Calculations on the gas-phase reaction ZnH(NEt2) → ZnH(NHEt) + C2H4 with CCSD(T)//PBE0-D3(BJ) (remark: not checked against measurements) yield a reaction enthalpy at 298 K of 82.5 kJ/mol.